Calculated properties

r²SCAN gives yttrium hafnium germanide (YHfGe2) [Pmn21, #31] a bulk modulus of 105 GPa.
r²SCAN gives bismuth zinc chloride (BiZnCl4) [P4/nnc, #126] a bulk modulus of 10 GPa.
r2SCAN+rVV10 predicts that CsH2Se2Tl [I4/m, #87] has a bulk modulus of 13 GPa.
r²SCAN predicts that rock-salt LaO [Fm-3m] has a bulk modulus of 135 GPa.
r²SCAN gives potassium niobium oxide (K2Nb3O6) [P63/mcm, #193] a bulk modulus of 126 GPa.
r2SCAN+rVV10 predicts that Pt2Ga3 intermetallic [P-3m1, #164] has a bulk modulus of 159 GPa.
r²SCAN predicts that cobalt germanide (Co7Ge2) [Cmcm, #63] has a bulk modulus of 189 GPa.
r²SCAN predicts that Ba3PtS4Se2Zr [P21/c, #14] has a bulk modulus of 42 GPa.